DFT results

1. La4GeBiTe2 (#10), bismuth-site molybdenum (Mo_Bi), 1 in 4: r2SCAN+SOC (remark: doubtful: it includes the strain energy of another functional's geometry) substitution energy 4.67 eV
2. Ga4Al2N3AsP2 (#146): SevenNet-l3i5 (machine-learned potential) elastic constant C44 25.12 GPa, highest zone-centre vibration of the computed cell 468.5 cm⁻¹, energy of mixing from Ga4Al2N3P3 and Ga4Al2N3As3 in the R3 structure 1.587 meV/atom, Poisson's ratio (Hill average) 0.348, Vickers hardness (empirical estimate) 3.910 GPa, longitudinal speed of sound in a polycrystal 5.008 km/s
3. EuCd2Sb2 (#164), (10-11) surface, 10.7 Å film: PET-OMat-S (machine-learned potential) surface energy 0.29 J/m²
4. Pb3CdSn2Te6 (#6): HSE06 density of states within about 0.4 eV of the Fermi level 0.052 states/eV per atom
5. Li3LaNb4O12 (#204), niobium-site bismuth (Bi_Nb), 1 in 8: PET-OMat-S (machine-learned potential) substitution energy 4.11 eV
6. MgTaRu2 (#225): AM05 density of states within about 0.4 eV of the Fermi level 0.741 states/eV per atom
7. Hf3SSe2Te3 (#146): BEEF-vdW volume 29.7 Å³ per atom
8. iron(II,III) oxide (#141), iron-site indium (In_Fe) (6-fold site), 1 in 12: HSE06 density of states within about 0.4 eV of the Fermi level 0.040 states/eV per atom, spin polarisation near the Fermi level -100 %, net spin moment of the cell 51 μB, largest spin moment on one atom 4.207 μB
9. Y2FeC4 (#72), neutral vacancy on the carbon sublattice (V_C) (7-fold site), 28-atom cell: PBEsol density of states within about 0.4 eV of the Fermi level 0.339 states/eV per atom
10. BaPb4Te4S (#71): HSE06 density 7.284 g/cm³, mean distance to the nearest neighbour 3.199 Å, lattice constant a 4.609 Å, lattice constant b 6.473 Å, lattice constant c 23.05 Å, mean distance from Te to its 6 nearest neighbours 3.283 Å
11. NpOI (#129): r2SCAN+D3(BJ) largest spin moment on one atom 3.356 μB
12. TiCo3, (0001) slab, about 8 Å thick, with Ta for the outermost Ti: BEEF-vdW work function 5.12 eV
13. HfZrMoZn (#216), neutral vacancy on the molybdenum sublattice (V_Mo), 32-atom cell, from the pure elements: HSE06 (remark: doubtful: it includes the strain energy of another functional's geometry) formation energy 0.81 eV
14. PdAuO2 (#194), neutral gold-on-palladium antisite defect (Au_Pd), 32-atom cell: rev-vdW-DF2 density of states within about 0.4 eV of the Fermi level 0.551 states/eV per atom
15. VSn2TaSe8 (#10), selenium-site bismuth (Bi_Se) (next to 1 Sn and 2 Ta), 1 in 16: r2SCAN+D3(BJ) mean distance from the doped site to its 3 nearest neighbours 2.855 Å, change in volume per atom 5.282 %
16. Li2In2STe3 (#5), neutral vacancy on the indium sublattice (V_In), 32-atom cell: RS-DDH computed widest gap near the Fermi level 1.263 eV, computed gap between filled and empty levels 1.263 eV, net spin moment of the cell 1 μB, largest spin moment on one atom 0.288 μB
17. Rb2NbCl6 (#225), chlorine-site sulfur (S_Cl), 1 in 24: r2SCAN+SOC substitution energy 0.60 eV
18. CuAu-ordered copper indium sulfide (#115): TASK computed widest gap near the Fermi level 0.825 eV, computed gap between filled and empty levels 0.825 eV; vs lab value: CuInS2 (phase not stated): band gap = 1.45 eV (photocathode material)
19. MgLa2HfO6 (#148), (11-20) surface, 11.4 Å film: HISS electron affinity 1.45 eV
20. In2Ga2Se3Te, two-dimensional (2D) nanosheet: HSE06 (remark: doubtful) ionization energy 6.41 eV
21. Zr3CrSe6 (#148): r2SCAN+rVV10 density of states within about 0.4 eV of the Fermi level 0.435 states/eV per atom, spin polarisation near the Fermi level 7.34 %, largest spin moment on one atom 3.728 μB
22. Ni6GeTe2 (I4mm), (100) surface, 7.4 Å film: r2SCAN computed band gap 0.00 eV
23. CaLaRh2 (#123), neutral vacancy on the lanthanum sublattice (V_La), 32-atom cell: r2SCAN+SOC density of states within about 0.4 eV of the Fermi level 0.502 states/eV per atom
24. Y6CSe5 (#12), (010) surface, 5.9 Å film: PBEsol surface energy 0.91 J/m²